DFT results

1. cesium bismuth telluride CsBiTe2 (R-3m): r2SCAN+rVV10 density 6.14 g/cc, energy relative to the most stable decomposition products -25 meV/atom, cohesive energy 2.83 eV per atom
2. indium aluminum antimonide In2AlSb3 (I-4m2), P interstitial: the study of a defect (r2SCAN+rVV10, against HSE06's band edges) defect formation energy (DFE) with E_F at the center of the band gap, under defect-favoring growth conditions 2.99 eV, formation energy of the interstitial with the Fermi level at midgap, referenced to the pure element 2.02 eV
3. Ca-Au-Zn compound Ca2AuZn5 (Cmcm), (041) slab: DFT-r2SCAN (remark: perhaps lowered by a distortion) specific surface energy 0.92 J/m2
4. Sc-Co-Zn compound Sc4CoZn3 (P4/mmm): DFT-r2SCAN compression modulus 86 GPa